Computed values

At the r²SCAN+rVV10 level, a full inhibitor layer of (diethylamino)trimethylsilane (bound by SiMe3(NEt2) → SiC7H18N* + ½ H2) on bare Ru(0001) (1.57 nm² cell, 1.9 molecules per nm²) shows a mean C-Ru bond length to the surface of 2.31 angstrom, a mean N-Ru bond length to the surface of 2.38 angstrom, a mean Bader charge of the largest adsorbed fragment of a molecule of -0.39 e and a supercell dipole moment change from the uninhibited surface, positive when the positive end points to the vacuum of 1.65 e Å.